Simulation summary

MgGeSn2O6 (R3) by DFT (PBE) => mean electron effective mass 0.82 m_e
SrPbHfTiO6 (No. 47), +3% isotropic strain within the (001) plane by DFT (LDA) => mean electron effective mass 0.68 m_e